First-principles data

crystal; symmetry; case; method; result
orthorhombic Au1 Li1 S1; Fddd, No. 70; -; HSE06; calculated Eg 2.09 eV
N2S7O5; P1; -; r2SCAN+D4; V/N 19.1 A^3/atom
monoclinic O5 Ru1 V1; C2/c, No. 15; double counting: following, kelvin: 600; PBEsol+DMFT at 600 K; smaller of the magnetic-ion shares of the valence and conduction band edge states in DMFT, taken as 0 when no gap exists or a wide band sets it 0.0 %
monoclinic Br8 Pd1 Te1; C2/m, No. 12; -; r2SCAN+rVV10; "volumetric mass density 4.65 g/cc; formation energy ΔEcp relative to the most competing phases 37 meV per atom; cohesion energy 2.18 eV/atom"
rhombohedral As3 Na12 Zn4; R3m, No. 160; -; PBE; "volumetric mass density 2.78 g/cc; formation energy ΔEcp relative to the most competing phases 31 meV per atom; cohesion energy 1.64 eV/atom; density of states at the Fermi energy 0.23 per eV per atom"
YIrSi; P63/mmc; -; PBE; V/N 19.8 A^3/atom
tetragonal Ba1 F4 Pb1; P4/nmm, No. 129; -; rev-vdW-DF2; ΔHf -3.19 eV/atom
cubic Mn1 Os1 Ru1 Sb1; F-43m, No. 216; -; r²SCAN; ΔHf -0.03 eV/atom